Calculated properties

HSE gives a carbon dopant on an oxygen site in ferroelectric orthorhombic hafnium oxide (charge +1, spin 1/2, on the O site with 4 Hf at a mean 2.18 Å, about C1 symmetry, nucleus: Hf with 6 O at 2.05 to 2.25 Å and 1 C at 2.36 Å, 2.36 Å from the atom with the most spin) (remark: the electron may be partly the host's own; the isotropic part lacks core polarization) a ¹⁷⁷Hf principal hyperfine coupling constant (smallest in magnitude) of 69.5 MHz, a hafnium-177 hyperfine interaction tensor eigenvalue with the middle absolute value of 70.8 MHz and a largest-magnitude principal value of the ¹⁷⁷Hf hyperfine tensor of 94.4 MHz. HSE predicts that a hafnium vacancy paired with hydrogen in an interstitial position in hafnium silicate [I4_1/amd] (charge 0, spin 1/2, about C1 symmetry, nucleus: Hf with 8 O at 1.99 to 2.40 Å, 2.4 Å from the atom with the most spin) (remark: this charge is never the stable one; the isotropic part lacks core polarization) has a ¹⁷⁷Hf principal hyperfine coupling constant (smallest in magnitude) of -9.74 MHz, a hafnium-177 hyperfine interaction tensor eigenvalue with the middle absolute value of -10.1 MHz and a largest-magnitude principal value of the ¹⁷⁷Hf hyperfine tensor of -11.2 MHz.